Simulation summary

With r2SCAN, we obtain for alpha-lithium aluminum oxide a ρ_calc of 3.42 g/cm3, a formation energy ΔEcp relative to the most competing phases of -82 meV/atom and an atomisation energy per atom of 5.68 eV per atom. In the lab, it shows a density of 3.401 g/cm³ (α).

With r2SCAN, we obtain for F4 Ge1 Zn1 (space group P21) a ρ_calc of 4.24 g/cm3, a formation energy ΔEcp relative to the most competing phases of 47 meV/atom and an atomisation energy per atom of 3.85 eV per atom.

Calculations on MgHfAl intermetallic (space group P-31m) with r2SCAN yield a ρ_calc of 6.43 g/cm3, a formation energy ΔEcp relative to the most competing phases of 59 meV/atom, an atomisation energy per atom of 4.14 eV per atom and a density of states at the Fermi level of 0.34 per eV per atom.

Calculations on the europium dysprosium silicide Eu3Dy2Si3 (space group Pnma) with r2SCAN yield a ρ_calc of 6.69 g/cm3, a formation energy ΔEcp relative to the most competing phases of 89 meV/atom and a density of states at the Fermi level of 0.71 per eV per atom.

With r2SCAN, we obtain for the barium manganese niobium oxide BaMnNb4O8 (space group P4/m) a ρ_calc of 6.53 g/cm3, a formation energy ΔEcp relative to the most competing phases of 84 meV/atom, an atomisation energy per atom of 6.43 eV per atom and a density of states at the Fermi level of 0.10 per eV per atom.

With r²SCAN+rVV10, we obtain for Bi1 Cr2 Si1 (space group P-6m2) a ρ_calc of 7.46 g/cm3, a formation energy ΔEcp relative to the most competing phases of 353 meV/atom, an atomisation energy per atom of 3.52 eV per atom and a density of states at the Fermi level of 0.40 per eV per atom.

With r²SCAN+rVV10, we obtain for Pd5As3 (space group Pmc21) a ρ_calc of 9.71 g/cm3, a formation energy ΔEcp relative to the most competing phases of 44 meV/atom, an atomisation energy per atom of 4.26 eV per atom and a density of states at the Fermi level of 0.50 per eV per atom.

With r2SCAN, we obtain for the scandium rhodium germanide ScRh3Ge (space group Pnma) a ρ_calc of 9.28 g/cm3, an atomisation energy per atom of 5.56 eV per atom and a density of states at the Fermi level of 0.58 per eV per atom.

Calculations on the scandium gallium nitride Sc2GaN3 (space group Imm2) with r2SCAN yield a ρ_calc of 4.88 g/cm3, a formation energy ΔEcp relative to the most competing phases of 31 meV/atom and an atomisation energy per atom of 5.85 eV per atom.

Calculations on Mo5NiP2 (space group I4/mcm) with r²SCAN+rVV10 yield a ρ_calc of 9.12 g/cm3, a formation energy ΔEcp relative to the most competing phases of 90 meV/atom, an atomisation energy per atom of 5.57 eV per atom and a density of states at the Fermi level of 0.58 per eV per atom.

With r²SCAN+U, we obtain for the nickel tungsten oxide Ni2WO5 (space group P-1) a ρ_calc of 6.67 g/cm3 and a formation energy ΔEcp relative to the most competing phases of 103 meV/atom.

With r2SCAN, we obtain for AgAlZrS4 (space group Imma) a ρ_calc of 4.07 g/cm3, a formation energy ΔEcp relative to the most competing phases of 58 meV/atom and an atomisation energy per atom of 4.65 eV per atom.